First-principles data

Task: estimate the r2SCAN result for Nb₂SrBaO₆ (space group P4/mmm).
Answer: formation energy from the elements -3.10 eV per atom

Task: estimate the r2SCAN result for Mn₄WTa₅ (space group P4/mmm).
Answer: formation energy from the elements -0.09 eV per atom